Co₂P (dicobalt phosphide) in P4/nmm
functional: DFT (r2SCAN)
maximum local magnetic moment: 1.09 μ_B
saturation magnetic polarisation Js: 0.00 T
spin polarization ratio at the Fermi energy (absolute value): 0.0 %
energy change from FM to the most stable non-FM ordering: -20 meV per magnetic atom

BiLaRhSb in P4/nmm
functional: DFT (r2SCAN)
maximum local magnetic moment: 0.41 μ_B
saturation magnetic polarisation Js: 0.05 T
spin polarization ratio at the Fermi energy (absolute value): 3 %
energy change from FM to the most stable non-FM ordering: 0.0 meV per magnetic atom

CoTeO3 in Pnma
functional: r2SCAN+U
maximum local magnetic moment: 2.61 μ_B
saturation magnetic polarisation Js: 0.00 T
energy change from FM to the most stable non-FM ordering: -11 meV per magnetic atom

Cu₄GdPd in F4̄3m
functional: DFT (r2SCAN)
maximum local magnetic moment: 7.11 μ_B
saturation magnetic polarisation Js: 1.01 T
spin polarization ratio at the Fermi energy (absolute value): 28 %
energy change from FM to the most stable non-FM ordering: 22 meV per magnetic atom

B₂CoFe₃ in Fmm2
functional: DFT (r2SCAN)
maximum local magnetic moment: 2.56 μ_B
saturation magnetic polarisation Js: 1.81 T
spin polarization ratio at the Fermi energy (absolute value): 60 %
energy change from FM to the most stable non-FM ordering: 132 meV per magnetic atom

Gd₂NiO₆Sn in P2₁/c
functional: DFT (r2SCAN)
maximum local magnetic moment: 6.86 μ_B
saturation magnetic polarisation Js: 0.00 T
energy change from FM to the most stable non-FM ordering: -2 meV per magnetic atom

LiVF3 in R32
functional: r2SCAN+rVV10
maximum local magnetic moment: 2.16 μ_B
saturation magnetic polarisation Js: 0.00 T
energy change from FM to the most stable non-FM ordering: -112 meV per magnetic atom

Fe₃Mn₄Ta in P3̄m1
functional: DFT (r2SCAN)
remark: the magnetic order is undecided
maximum local magnetic moment: 3.60 μ_B
saturation magnetic polarisation Js: 0.00 T
spin polarization ratio at the Fermi energy (absolute value): 0.0 %
energy change from FM to the most stable non-FM ordering: -111 meV per magnetic atom